Simulation summary

RuPdGa2, (110) film, about 9 Å thick, with Al for the outermost Ga; PBEsol; density of states within about 0.2 eV of the Fermi energy 0.462 states/eV per atom
PtNi$_2$ (space group Cmcm); MS-B86bl; density of states within about 0.2 eV of the Fermi energy 1.075 states/eV per atom; DOS spin polarization near E$_F$ -72.59 %; maximum atom-resolved spin moment 0.854 Bohr magnetons
V$_2$CuGa (010) (space group P2$_1$/m), film 9.4 angstroms in thickness; PBEsol; density of states within about 0.2 eV of the Fermi energy 0.750 states/eV per atom
Ba$_5$Zn$_4$Ga (101) (space group P4/mmm), film 11.7 angstroms in thickness; LDA (remark: doubtful); density of states within about 0.2 eV of the Fermi energy 0.785 states/eV per atom
CaY$_2$As$_2$ (space group P4/mbm); optB88-vdW; density of states within about 0.2 eV of the Fermi energy 0.282 states/eV per atom
Cu2ZnAl2 (space group Pmmn); optB86b-vdW; density of states within about 0.2 eV of the Fermi energy 0.231 states/eV per atom
C40 NbSi$_2$ (11$\bar{2}$0), film 4.0 angstroms in thickness; PBEsol; density of states within about 0.2 eV of the Fermi energy 0.608 states/eV per atom
WMo$_2$Al$_8$ (100) (space group C2/m), film 13.5 angstroms in thickness; r²SCAN+SOC; density of states within about 0.2 eV of the Fermi energy 0.425 states/eV per atom